Computed values

When amorphous In44Sn29Zn21W6 oxide is calculated with r2SCAN with HSE06's shift (remark: a learned potential made the glass), the optical constant n at 633 nm is 2.101.
We ran r2SCAN with HSE06's shift on amorphous SnO2-ZnO-Ga2O3-ZrO2 (23.3 mol% ZnO, 15.6 mol% ZrO2 and 11.1 mol% Ga2O3, balance SnO2) (remark: a learned potential made the glass) and found that its optical constant n at 633 nm is 2.046.